r2SCAN predicts that Lu6Cr3Th11O40 in P-42m has a bulk elastic modulus of 175 GPa. r2SCAN gives Ti2NbZnB4 in P-6m2 a V/N of 10.9 Å^3/atom.